Computed values

GW (G0W0@r2SCAN) run on Ca₂MgO₃ (P-3m1, no. 164) finished: computed band-gap energy = 6.63 eV
WC run on Ag₂SrSnCl₆ (R3, no. 146) finished: computed band-gap energy = 2.87 eV